Calculated properties

Compound & System & Theory & Remark & Initial-state C 1s BE shift due to the defect for the atom with the lower of 2 distinct values 2.8 Å from its center [eV] & Initial-state C 1s core-level shift (CLS) in binding energy due to the defect for a single atom at 2.8 Å from its centre (higher in value of 2 inequivalent sites there) [eV] & Defect-induced initial-state C 1s core-level shift for one atom 2.9 Å from the defect center [eV] & Defect-induced initial-state C 1s core-level shift for one atom 3.0 Å from the defect center [eV] & Defect-induced initial-state C 1s core-level shift for one atom 3.1 Å from the defect center [eV] & Initial-state C 1s BE shift due to the defect for the atom with the lower of 2 distinct values 3.2 Å from its center [eV] \\
\hline
SiO2 on the polar faces of 4H-SiC & interstitial C (charge +2; 4.2 Å into the 4H-SiC from the interface at the Si face (0001) of 4H-SiC; nearest its centre are C at 0.0 Å, C at 1.2 Å and Si at 1.9 Å) in a stack & PBEsol on HSE06 geometries & atoms' shifts narrowly missed their lab check; one small model of the interface & 1.04 & 1.14 & 0.91 & 0.93 & 1.03 & 1.00 \\